Computed values

- Ca$_5$Sn$_3$S$_{11}$ (space group P$\bar{1}$): r²SCAN+rVV10 convex hull distance ΔE$_{hull}$ 89 meV/atom, cohesive energy 4.38 eV per atom, crystal density 3.14 g/cc, formation energy per atom including spin-orbit coupling -1.464 eV per atom
- La6Au2CN (space group P21/c): r2SCAN meta-GGA D(E$_F$) 0.75 per eV per atom
- La$_2$NiIr$_3$ (space group R$\bar{3}$m): r2SCAN meta-GGA volume per atom 18.3 Å³ per atom
- Y3Ir2Sn4 (space group C2/m): r2SCAN meta-GGA spectral reflectance R(λ) at 450 nm 47 %, spectral reflectance R(λ) at 550 nm 49 %, spectral reflectance R(λ) at 633 nm 49 %, spectral reflectance R(λ) at 650 nm 49 %
- Rb$_2$Ni$_2$ZrSe$_4$ (space group P$\bar{1}$): r2SCAN meta-GGA distance between the nearest nickel and selenium atoms 2.38 Å, distance between the nearest zirconium and selenium atoms 2.71 Å, distance between the nearest rubidium and selenium atoms 3.34 Å
- DyHBr2 (space group R3m): r²SCAN+rVV10 (remark: 4f levels left out) calculated band gap 4.08 eV
- Fe$_2$P$_5$O$_{15}$ (space group Pc): HSE06 hybrid DFT calculated band gap 1.03 eV
- Mg$_2$BeCl$_6$ (space group C2/c): r²SCAN+rVV10 electron band mass 0.46 m₀